- orthorhombic Cd2HgBeS4 (Pmm2): r²SCAN mean electron effective mass 0.18 m_e
- cubic Mg8Sn3Ge (Pm-3m): mBJ mean electron effective mass 0.21 m_e; vs expt.: Mg2Sn0.75Ge0.25 (alloy, Fm-3m): electron mass 3.5 m_e (polycrystal, 298 K, density-of-states, Sb-doped n-type, Seebeck and Hall)
- Pb3STeSe (Cmcm): r²SCAN mean electron effective mass 0.17 m_e
- trigonal SiBiS3 (P-31m): r2SCAN+D3(BJ) mean electron effective mass 0.45 m_e
- monoclinic Li2In2STe3 (C2): optB88-vdW mean electron effective mass 0.21 m_e
- tetragonal Mg2PbGeAs4 (I-4): mBJ+SOC mean electron effective mass 0.11 m_e
- rhombohedral ZnBi2ZrO6 (R3): LDA+U (remark: doubtful) mean electron effective mass 0.73 m_e
- Mg3HgSe2Te2 (R3m): DFT-LDA mean electron effective mass 0.07 m_e
- rhombohedral MgZn3SeTe3 (R3m): DFT-LDA mean electron effective mass 0.10 m_e
- orthorhombic aluminum vanadate (Cmcm): r²SCAN (remark: doubtful) mean electron effective mass 2.40 m_e
- monoclinic SnTaNbS6 (Cm): r²SCAN (remark: doubtful) mean electron effective mass 0.65 m_e
- rhombohedral SnZnTe2 (R3m): EV93 mean electron effective mass 0.30 m_e
- rhombohedral In4Al4PAs7 (R3m): r²SCAN mean electron effective mass 0.08 m_e
- monoclinic potassium trifluorostannate(II) (P2_1/m): EV93 mean electron effective mass 0.87 m_e
- trigonal MgCd3Se3Te (P3m1): HSE mean electron effective mass 0.13 m_e
- orthorhombic Cd2Hg2STe3 (Pmm2): r²SCAN (remark: doubtful: the gap is so narrow that the bands may be inverted) mean electron effective mass 0.03 m_e
- ZnSeO4 (I41/a): rVV10 mean electron effective mass 0.32 m_e
- tetragonal SnGe3Te8 (P-4): MVS mean electron effective mass 0.32 m_e
- triclinic AuInTe2 (P1): r2SCAN+SOC mean electron effective mass 0.40 m_e
- monoclinic SnHf4O9 (C2): optB86b-vdW mean electron effective mass 1.76 m_e
- rhombohedral Ca2In4S7O (R3m): r2SCAN+D3(BJ)-ATM mean electron effective mass 0.29 m_e
- Si3GeN4 (Pm): r2SCAN+D3(BJ) mean electron effective mass 0.44 m_e
- CaCdSi2N4 (I-4): r2SCAN+D4 mean electron effective mass 0.34 m_e
- triclinic Zn3CdAl2P2N8 (P1): GGA-PBEsol mean electron effective mass 0.32 m_e
- cubic Ca6HfSe8 (Fm-3m): GGA-PBEsol mean electron effective mass 0.50 m_e
- ScAgS2 (R-3m): optB86b-vdW mean electron effective mass 0.38 m_e
- cubic NbIrSi (F-43m): r²SCAN mean electron effective mass 0.23 m_e
- tetragonal Na2MgH4 (I4/mmm): WC (remark: doubtful) mean electron effective mass 0.58 m_e
- rhombohedral KAlSbH (R3m): WC mean electron effective mass 0.34 m_e
- TlPbGaBr6 (P3): MGGAC mean electron effective mass 0.93 m_e
- monoclinic AlScGe2O7 (C2): r²SCAN mean electron effective mass 0.44 m_e
- rhombohedral CsCl3 (R-3m): AM05 mean electron effective mass 1.04 m_e